Computed values

Pd/Si-terminated Fe2P-type Pd2Si(0001) with one adsorbed N atom per cell, cut with its top layer 1.75 Å above the next (Pd/Si) layer, termination variant 1, 145 Å² surface cell; LAK + Boltzmann transport (remark: the same calculation in r2SCAN missed its lab check on pure metals); diffuseness 1 - p of electron scattering (share of drift momentum lost, 0 if specular): 0.498; added resistivity times thickness per surface of a thick film: 23.97 μΩ cm nm; diffuse-scattering cross-section per defect: 63.8 Å²; rise in resistivity times thickness over the clean surface's, scaled to one defect per nm²: 30.71 μΩ cm nm
D019 Al3Y(0001) with one adsorbed N atom per cell, surface cell area 137 Å²; r2SCAN + Boltzmann transport (remark: this method missed its lab check on pure metals; includes a change of the whole surface's reconstruction); diffuseness 1 - p of electron scattering (share of drift momentum lost, 0 if specular): 0.694; added resistivity times thickness per surface of a thick film: 41.64 μΩ cm nm; diffuse-scattering cross-section per defect: 49.9 Å²; rise in resistivity times thickness over the clean surface's, scaled to one defect per nm²: 29.93 μΩ cm nm